{"compound": "PtSO₄", "space_group": "#15", "method": "HSE06", "calculated least direct gap [eV]": 3.66}